Calculated properties

formula  space group  case  theory  remark  result
Cl-covered monoclinic HfO$_{2}$($\bar{1}$11) with 2.3 terminal (on-top) and 6.9 bridging Cl per nm²  -  one impact of a neutral 25 eV Ar atom, impinging along the normal, 0.1 Å off the middle of the widest gap between top atoms, lateral distances 0.14 Å to O sitting 0.6 Å below the top and 1.89 Å to Hf sitting 0.1 Å below the top, 0 K slab  RPBE on r2SCAN geometries  not checked against measurements; one trajectory, not a mean  post-impact energy of the relaxed slab and all species leaving it, kinetic energy excluded, with respect to the original slab and the isolated projectile 1.95 eV
antipolar orthorhombic (Pbca) ZrO2 with Ba on 6.25% of the cation sites and compensating vacancies on 3.12% of the O sites  -  clamped to the polar phase's (001) plane at +2% biaxial strain, in its own lowest orientation, one quasi-random Zr30Ba2O62 cell  r2SCAN+rVV10  -  average volume per cation 34.78 Å^3; in-plane film stress, averaged over the two in-plane directions (tensile > 0) 4.2 GPa
VN  P-6m2  Pt on V's site  RPBE on r2SCAN geometries  not checked against measurements  dissolution energy of Pt with elemental bulk Pt and V as reference states 5.84 eV
amorphous indium gallium zinc oxide with an atomic ratio of In:Ga:Zn = 1:1:2  -  O atom (bonded to 2 In and 2 Zn; 2.52 Å from the defect) at an O vacancy holding one H (charge -1; as H on metal; the missing O was bonded to 1 In and 3 Zn; nearest metals Zn at 1.7 Å, In at 1.8 Å, Zn at 2.2 Å, Zn at 2.5 Å and Zn at 3.5 Å)  r²SCAN  such values missed their lab check; a learned potential made the glass; it may ionize in a larger cell; metals trap two of the electrons, and in HSE06 such forms are almost never as stable as charge +1  C_Q (e²qQ/h) of ¹⁷O 2.80 MHz; electric-field-gradient (EFG) asymmetry η 0.38
beta-Ga$_{2}$O$_{3}$  -  silicon dopant on an oxygen site ($\mathrm{Si_{O}}$), 3-coordinated O site next to two Ga_tet, uncharged, Si off-site in the optimized geometry, [defect] = 1x10^20 cm^-3  r2SCAN + T-matrix and Boltzmann transport  this method missed its lab check  average inverse relaxation time for phonon-defect scattering at 1.5 THz (force-constant change ΔK only) 2.7 ns⁻¹; average inverse relaxation time for phonon-defect scattering at 2 THz (force-constant change ΔK only) 13 ns⁻¹; average inverse relaxation time for phonon-defect scattering at 3 THz (force-constant change ΔK only) 120 ns⁻¹; average inverse relaxation time for phonon-defect scattering at 4 THz (force-constant change ΔK only) 120 ns⁻¹; average inverse relaxation time for phonon-defect scattering at 6 THz (force-constant change ΔK only) 130 ns⁻¹
CuAu-I ordered In$_{0.5}$Ga$_{0.5}$As  P$\bar{4}$m2, tetragonal  vacancy–tin complex ($\mathrm{V_{Ga}}$–$\mathrm{Sn_{In}}$), ordered model with indium and gallium on alternate (001) planes (actual alloy mostly disordered), defect charge -2  r²SCAN  such values missed their lab check; one k-point can split like atoms by about 0.3 eV  initial-state As 3d core-level binding energy shift relative to the pristine crystal for an atom 1.3 Å from the defect center -0.56 eV; initial-state As 3d core-level binding energy shift relative to the pristine crystal for an atom 3.0 Å from the defect center -0.96 eV; initial-state As 3d core-level binding energy shift relative to the pristine crystal for an atom 3.1 Å from the defect center -0.93 eV; initial-state As 3d core-level binding energy shift relative to the pristine crystal for an atom 3.3 Å from the defect center -0.10 eV; initial-state As 3d core-level binding energy shift relative to the pristine crystal for an atom 3.4 Å from the defect center -0.07 eV; initial-state As 3d core-level binding energy shift relative to the pristine crystal for an atom 4.0 Å from the defect center -0.98 eV
scandium-doped ZrO$_{2}$, antipolar orthorhombic phase (Pbca), 12.5% of cation sites doped, 3.12% of oxygen sites vacant as compensation  -  in-plane lattice fixed to the polar phase's (111) plane at 0% biaxial strain, most stable orientation of this phase, one Zr$_{28}$Sc$_{4}$O$_{62}$ special quasirandom structure  HSE06 on r2SCAN+rVV10 geometries  not checked against measurements; the polar phase is strongly distorted  relative energy (polar Pca2_1 film = 0) 1.2 meV per formula unit
gas-phase protolysis Ta(N(CH3)2)5 + CH3CH(CH3)OH → Ta(CH3CH(CH3)O)(N(CH3)2)4 + HN(CH3)2  -  -  transition-state theory with Eckart tunneling on PW6B95-D3(BJ)//ωB97X-D3(BJ)  the same calculation in ωB97M-V missed its lab check on rates; overstated, as the saddle lies below the reactants  common logarithm of the high-pressure limiting rate coefficient in cm³ molecule⁻¹ s⁻¹ at 100 °C -14.1; common logarithm of the high-pressure limiting rate coefficient in cm³ molecule⁻¹ s⁻¹ at 200 °C -14.7; common logarithm of the high-pressure limiting rate coefficient in cm³ molecule⁻¹ s⁻¹ at 300 °C -15.1; common logarithm of the high-pressure limiting rate coefficient in cm³ molecule⁻¹ s⁻¹ at 400 °C -15.3
reactant complex of the gas-phase reaction Mo(MeCp)(CO)(NO) + Si(OH)(CH3)(OSiH3)2 → MoH(OSi(CH3)(OSiH3)2)(MeCp)(CO)(NO)  -  singlet; second reactant: a molecular model of a silanol beside a methyl; surface modeled: a low-k organosilicate  r2SCAN-D4//ωB97X-D3(BJ)  not checked against measurements  H(298 K) − ΣH(free reactants, 298 K) -174.8 kJ/mol
bare Cu(110) surface  -  ordered monolayer of the phosphonic acid C18H39O3P (R-PO(OH)2 → RPO3H* + ½ H2, R = octadecyl), Γ = 3.19 molecules nm⁻², 2/cell  optB88-vdW on rev-vdW-DF2 geometries  this kind of calculation missed its lab check; such changes were mostly too negative; noisy by about 0.05 eV; a thicker slab binds a little more weakly  work function shift ΔΦ on coating -1.04 eV
breaking of the Si-N bond of the SiN_x model cluster Si(NHSiH$_{3}$)(OH)$_{2}$-NHSiH$_{3}$ by the HF/H$_{3}$O⁺ pair in water  -  with 3 extra waters treated explicitly, 1 mol L⁻¹ preassembled etchant, via an associative path other than the lowest path identified  LC-ωPBE-D3(BJ)/SMD//B3LYP-D4  this method missed its lab check; rough, as a constrained structure stands in for a saddle; ωB97M-V's Si-N barriers are far below those from measured etch rates  maximum Gibbs energy rise from the reactants or any minimum to a later transition state at 25 °C 33.5 kJ/mol
hydroxylated (101) face of α-cristobalite SiO$_{2}$ with 4.9 OH nm⁻² present as single silanols  -  band of the antisymmetric C-H stretch of CH3 bonded to C (2 modes per cell) at the reacting site after the step O-H* + Hf(MeCp)2Me(OMe) → O-Hf(MeCp)Me(OMe)* + MeCpH, lateral cell size 1.6 nm²  rev-vdW-DF2  the product may have lower forms  mean length of the bonds involved in the stretch 1.102 angstrom
parallel-stacked CdCl$_{2}$ (top)/HfSe$_{2}$ (bottom) bilayer in the AbC AbC configuration  -  atomic planes listed from the bottom, A/B/C for anions, layers strained to share one in-plane unit cell  rev-vdW-DF2 with spin-orbit coupling  not checked against measurements  energy of the valence band top at the Gamma point measured from the vacuum level above -5.505 eV; projected weight of the highest-energy valence band state on layer 1 from the bottom 100 %; projected weight of the highest-energy valence band state on layer 2 from the bottom 0.00 %; E$_{C}$(M) − E$_{vac}$,top -5.093 eV; layer-resolved CBM weight (layer 1, numbered bottom to top) 99 %; layer-resolved CBM weight (layer 2, numbered bottom to top) 1 %
the reactant complex of the gas-phase ligand exchange TaH(CH3)3Cl + BH3 → TaH2(CH3)3 + BH2Cl  -  singlet  ωB97M-V//ωB97X-D3(BJ)  not checked against measurements  H(298 K) − ΣH(free reactants, 298 K) -182.5 kJ/mol
the aqueous cleavage of the Si-N bond of Si(NH2)3-NH2 (a cluster model of silicon nitride) by HF2⁻  -  1 further explicit water, etchant at 1 mol/L, associative path  PBE0-D3(BJ)/SMD//B3LYP-D4  this method missed its lab check; with so few waters the separated reactants lie too high, so the etchant seems too reactive  ΔG(separated reactants → reactant complex) at 25 °C 21.5 kJ/mol; ΔG$_{TS1}$ relative to the sum of the isolated reactants (Si–F bond making, T = 25 °C) 61.2 kJ/mol; ΔG(INT) vs. separated reactants (adduct, 25 °C) -2.7 kJ/mol; free energy of the second transition state (Si–N bond breaking) relative to the isolated reactants at 25 °C 23.8 kJ/mol; ΔG$_{PC}$ relative to isolated reactants (T = 25 °C) -29.7 kJ/mol
rhombohedral perovskite AlLaO$_{3}$  -  copper dopant on an aluminum site ($\mathrm{Cu_{Al}}$)  DD-RSH-CAM  this charge state isn't settled  shortest Cu–O bond length, q = -1 1.98 angstrom; displacement of Cu from the lattice site in charge state -1 0.00 angstrom; shortest Cu–O bond length, q = -2 2.10 angstrom; displacement of Cu from the lattice site in charge state -2 0.00 angstrom